Computed values

Within BLYP, the (11-20) surface plane of PbSe (lead(II) selenide) (P6$_{3}$/mmc) (film 8.4 angstroms in thickness) is found to have an electron affinity of 3.48 eV. In the lab, PbSe (Fm-3m) shows an electron affinity of 4.2 eV.

Mg8Pt2Ni (C2/m) was studied in MACE-MPA-0 (machine-learned potential) (remark: without LO-TO splitting), where its highest zone-center phonon equals 289 cm⁻¹.